Calculated properties

Task: estimate the r2SCAN+rVV10 result for HNMe2 adsorbed on bare β-Si3N4(10-10) (coverage 0.76 per nm², intact) (remark: a bond of the surface opens).
Answer: E_def,surf 0.49 eV, deformation energy of the adsorbate 0.09 eV, interaction energy of the deformed adsorbate and surface -3.39 eV and dispersion component of the adsorption energy from the nonlocal correlation functional -0.27 eV

Q: What does DD-r2SCAN give for the carbon-sulfur pair (C(N)–S(N)) in c-boron nitride (ground-state configuration in each charge state) (remark: not checked against measurements)?
A: The relaxation volume in charge state 0 is 10.9 Å3, the minimum dE_f/dε over defect orientations for biaxial tensile strain in the (001) plane, charge state 0 is -440 meV/%, the max. slope of formation energy vs. (001) biaxial tensile strain across orientational variants of the defect, charge 0 is -438 meV/%, the lowest slope of formation energy vs. tensile strain among defect orientations, uniaxial stress along [110], charge 0 is -226 meV/% and the rate of change of the formation energy with uniaxial-stress tensile strain along [110], q = 0, highest value over orientations is -216 meV/%.

Q: What does HISS give for a tantalum interstitial in wurtzite gallium mononitride (P63mc, no. 186) (net magnetization 1 μB (q = +2), 0 μB (q = +1), metastable geometry for q = +1) (remark: the same atoms are lower as another defect; this method missed its lab check)?
A: The double donor level (2+/+) above Ev is 3.67 eV and the double donor level (2+/+) below Ec is 0.39 eV.

Task: estimate the ωB97M-V/SMD//B3LYP-D4 result for HF attack on a Si(OH)2F-OSi(OH)3 cluster representing SiO2 with Si–O bond rupture in aqueous medium (4 additional explicit water molecules, 1 M etchant, associative mechanism) (remark: this method missed its lab check).
Answer: product complex (PC) electronic energy relative to infinitely separated reactants -70.1 kJ/mol

Q: What does r2SCAN+rVV10//rev-vdW-DF2 give for the breakup of surface-bound Ir(CH2CHCH2)(CO)3 into adsorbed Ir(CH2CHCH2)(CO)2 and CO fragments on the (111) face of iridium already carrying 5.6 NH per square nanometer (surface cell area 1.61 nm²) (remark: the same calculation in rev-vdW-DF2 missed its lab check on clean surfaces' barriers; the layer has a lower arrangement that the search missed; the layer rearranges into a higher form than its reference, and a lower one may exist; the search may have missed a lower arrangement of the layer; the clean surface's value is doubtful; it binds differently on the clean surface)?
A: The change in transition-state energy from the clean surface, with both energies relative to the gas is 0.99 eV.

Q: What does DD-r2SCAN give for P on Si's site next to Sn on Si's site in alpha-quartz SiO2 (P3221) (net spin 0 μB at charge +1 and 1 μB at charge 0) (remark: other motions may carry the capture; one vibration describes it poorly; such barriers missed their lab check, and real ones can be far lower)?
A: The electron capture barrier from Marcus theory (initial charge state +1) is 0.34 eV.

Task: estimate the HSE06 + one-dimensional multiphonon theory result for a rhenium substitutional on titanium in tetragonal strontium titanium trioxide (N↑ − N↓ equivalent to 0 μB at q = +3 and 1 μB at q = +2) (remark: the carrier changes its orbital on the way; depends on the cell's size; may include a distortion of the host itself; from an extrapolated curve; other routes probably dominate; such values missed their lab check badly, and real capture can be far faster).
Answer: direct nonradiative multiphonon electron capture cross section at T = 300 K, initial charge state +3 8.2e-15 cm², direct nonradiative multiphonon electron capture cross section at T = 150 K, initial charge state +3 1.3e-14 cm², direct nonradiative multiphonon electron capture cross section at T = 450 K, initial charge state +3 6.6e-15 cm², nonradiative electron capture coefficient at 300 K, direct multiphonon emission, for a center initially in charge state +3 9.4e-08 cm³/s and apparent activation energy for thermally activated electron capture, from σn(T) near 300 K, capture at charge +3 -0.01 eV

Q: What does transition-state theory on HSE06-D3(BJ)//r2SCAN+rVV10 give for the reaction SiHCl3(g) → SiHCl2* + Cl* (dissociative adsorption) at two top atoms that face each other across a trough (bare Si and bare Si) on otherwise H-terminated Si(110) (1.25 nm² surface cell) (remark: r2SCAN+rVV10 missed its lab check on barriers)?
A: The lg(k/s⁻¹), adsorbed state → TS, at 800 °C is 10.7 and the lg(k/s⁻¹), adsorbed state → TS, at 1000 °C is 10.9.

Q: What does r2SCAN with HSE06 band edges give for Ga on Zn's site in MgZn7Se8 (F-43m) (an ordered alloy, on the 24g site with 4 Se neighbours at a mean 2.46 Å, in the growth that favours it most, with chemical potentials relative to the elements of 0 eV for Ga and -0.32 eV for Zn) (remark: not checked against measurements)?
A: The formation energy at the VBM for charge state +1 is -1.21 eV, the formation energy at the VBM for charge state -1 is 3.79 eV and the formation energy for EF in the middle of the band gap is 0.04 eV.

Q: What does r2SCAN give for an O atom (bonded to 4 Zn; 3.41 Å from the defect) at an O vacancy (charge 0; the missing O was bonded to 1 In and 2 Zn; nearest metals Zn at 1.6 Å, Zn at 1.7 Å, In at 1.8 Å, Zn at 2.8 Å and In at 3.0 Å) in non-crystalline In–Ga–Zn oxide with [In]:[Ga]:[Zn] = 1:1:4 (remark: such values missed their lab check; a learned potential made the glass)?
A: The oxygen-17 quadrupolar coupling C_Q is 1.84 MHz and the EFG tensor asymmetry is 0.30.

Task: estimate the r2SCAN with half a core hole result for the O atom (of those within 4 Å) whose 1s level changes most at an O vacancy (charge 0) in non-crystalline In–Ga–Zn oxide with [In]:[Ga]:[Zn] = 10:1:1 (remark: such values missed their lab check; a learned potential made the glass; some sites may ionize in a larger cell; some sites aren't minima in HSE06; some sites include a lasting rearrangement of the glass).
Answer: ⟨E_onset⟩ of the O K edge (mean of 8 sites coordinated to 4 In, σ_abs = 0.25 Mb, broadening 1 eV, aligned to exp. ZnO peak) 530.89 eV, O K-edge XAS centroid (528–548 eV, 1 eV broadening, calibrated to the measured ZnO peak, averaged over 26 sites) 538.31 eV, O K-edge XANES centroid energy (min. of 26 sites, range 528–548 eV, broadening 1 eV, calibrated to the expt. ZnO peak) 537.89 eV, O K-edge absorption centroid (528–548 eV, 1 eV broadening, calibrated to the measured ZnO peak, maximum over 26 sites) 539.11 eV, dispersion (1 s.d.) of oxygen K-edge X-ray absorption centroids across 26 sites 0.30 eV and E_centroid (O K-edge XAS, 528–548 eV, 1 eV broadening, calibrated to expt. ZnO peak, avg. of the 4 sites bonded to 2 In + 1 Ga) 538.64 eV

Q: What does r2SCAN+rVV10 give for the reaction Si-O + NH3 → Si-NH2 + H-O of one molecule with one Si-O bond in B-doped silica glass with B/Si = 4/15 (simulated as Si30B8O72) (encounter complex before reaction at one typical 1.61 Å bond, first shell of attacked Si: 4 O, of departing O: 2 Si, angle at O 148°) (remark: the glass is a bond-switching model)?
A: The interatomic distance from the attacked Si center to the leaving-group O is 1.61 Å, the distance of the molecule's nitrogen atom from the attacked silicon atom is 5.21 Å, the distance of the transferred hydrogen atom from the molecule's nitrogen atom is 1.02 Å and the distance between the leaving O and the transferred H is 4.46 Å.